Formula, System, measured, Functional, Calculated E_g^dir [eV]
wolframite-type zinc molybdenum oxide, "(001) surface plane, 4.9 Å thick layer", "bulk ZnMoO4 (wolframite, P2/c): band gap = 3.22 eV", DFT (PBEsol), 3.239